Task: estimate the DFT (r2SCAN) result for Ga2Al3As4Sb (Imm2, orthorhombic) (remark: doubtful).
Answer: electron effective mass 0.12 electron masses

Q: What does DFT (r2SCAN) give for La2YIn3Se6 (C2/m, monoclinic)?
A: The electron effective mass is 0.74 electron masses.